CuAgCd2Ga2Se6 (P1) / B3LYP (remark: doubtful: it includes the strain energy of another functional's geometry) / alloy formation enthalpy from the Cm parent compounds AgCdGaSe3 and CuCdGaSe3 4.939 meV atom⁻¹